Computed values

PBEsol ΔSCF on r2SCAN+rVV10 geometries gives a surface Zn atom (bonded to 3 O, and to Cl of the adsorbate; 1.5 Å below the adsorbate-free surface's top heavy atom) beside intact adsorbed Cl2 on bare a-InGaZnO4 (coverage 0.86 per nm²) (remark: its lab check passed, but had no case like this; one small patch, and a learned potential made the glass; partly dissociated, with a bond stretched by over 18%; at best metastable, as a reacted form is lower) a core-level Zn 2p3/2 binding-energy shift (relative to the substrate's own line) of 0.35 eV.